Crystal & Case & Theory & Result \\
\hline
Ba-doped monoclinic HfO$_2$ (P21/c) with Ba on 3.12% of cation sites and charge-compensating vacancies on 1.56% of O sites & epitaxial constraint: polar phase (001), biaxial strain +3%, orientation of lowest energy for this phase, 1 SQS, Hf$_{31}$BaO$_{63}$ & r2SCAN+rVV10 & average effective coordination number of Ba 5.7; average bond length l$_{av}$ of Ba 2.535 Å; average effective coordination number of Hf 6.5; average bond length l$_{av}$ of Hf 2.127 Å; average effective coordination number of O 3.3; average bond length l$_{av}$ of O 2.130 Å \\
Ba-doped monoclinic ZrO$_2$ (P21/c) with Ba on 3.12% of cation sites and charge-compensating vacancies on 1.56% of O sites & epitaxial constraint: polar phase (111), biaxial strain +2%, orientation of lowest energy for this phase, 1 SQS, Zr$_{31}$BaO$_{63}$ & r2SCAN+rVV10 & average effective coordination number of Ba 6.3; average bond length l$_{av}$ of Ba 2.586 Å; average effective coordination number of Zr 6.6; average bond length l$_{av}$ of Zr 2.138 Å; average effective coordination number of O 3.3; average bond length l$_{av}$ of O 2.136 Å \\